Within transition-state theory on r2SCAN+rVV10, a single Au adatom at a B step (with a triangular microfacet) of Cu(111) (remark: this method missed its lab check on barriers) is found to have an edge-diffusion jump rate per path along the base of the step at 25 °C of 43000 s⁻¹, an edge-diffusion jump rate per path along the base of the step at 100 °C of 1.4e+06 s⁻¹, an edge-diffusion jump rate per path along the base of the step at 250 °C of 7.6e+07 s⁻¹ and an edge-diffusion jump rate per path along the base of the step at 400 °C of 6.9e+08 s⁻¹.